formula  space group  method  remark  highest-frequency Γ mode without LO–TO splitting [cm⁻¹]
HgSb2Te2Cl2  C2/m  r2SCAN meta-GGA  without LO-TO splitting  175
BSH  P21/m  rVV10  without LO-TO splitting  2607